DFT results

WMo2ReSe8, two-dimensional (2D) nanosheet by GFN1-xTB (tight binding) -> density of states within about 0.2 eV of the Fermi level 0.364 states/eV per atom
PbSi2C3 in P63mc, +3% biaxial strain in the (11-20) plane by DFT-PBEsol -> lattice constant a 3.341 Å, lattice constant c 16.87 Å, density 6.225 g/cm³, mean distance to the nearest neighbour 1.959 Å, shortest distance from Si to its first shell of neighbours 1.872 Å, longest distance from Si to its first shell of neighbours 2.046 Å
In2TeSe in R3m, no. 160 by PET-OMAD-S+D3(BJ) (machine-learned potential) -> volume 29.9 Å³/atom
AgPd in P3m1, no. 156, ε_biax = +1.2% in the (11-20) plane by EAM (force field) -> energy relative to the unstrained cell 2.460 meV/atom, mean in-plane stress, positive in tension 2.064 GPa
cubic HfO2 in Fm-3m, at 6 GPa by GW (G0W0 from PBE) -> calculated smallest direct gap 5.247 eV; vs expt.: HfO2 (phase not stated) at ambient pressure: smallest direct gap 5.9 eV
LiAg3O2 in Ibam, no. 72, applied [010]–[001] shear of +3.38% by DFT-PBEsol -> mean distance to the nearest neighbour 2.043 Å, shortest distance from Ag to its first shell of neighbours 2.085 Å, longest distance from Ag to its first shell of neighbours 2.121 Å
YLuAl2O6 in P-3m1, no. 164 by MACE-MPA-0 (machine-learned potential) -> elastic constant C44 138.6 GPa, Poisson's ratio (Hill average) 0.288, longitudinal speed of sound in a polycrystal 6.973 km/s, transverse speed of sound in a polycrystal 3.803 km/s, elastic Debye temperature 555.9 K
CdMnSe2 in Pm, no. 6 by AM05 (remark: doubtful) -> hole mass (harmonic mean over directions) 0.386 m_e
InGa2As3 in I-4m2, no. 119, ε_biax = +1.6% in the (001) plane by PBE+SOC -> calculated band gap 0.00 eV
Ta2O5 in Cmmm, no. 65 by DFT-PBEsol -> lattice constant a 3.849 Å, lattice constant b 13.01 Å, lattice constant c 3.868 Å, density 7.575 g/cm³, mean distance to the nearest neighbour 1.937 Å; vs expt.: Ta2O5 (rhombic): density 8.2 g/cm³
ZrPtGe in F-43m by PBE0 -> calculated band gap 2.32 eV
TlSe in Fm-3m, no. 225 by DFT-PBE -> density of states within about 0.2 eV of the Fermi level 0.582 states/eV per atom, mean Fermi velocity 7.482 10⁵ m/s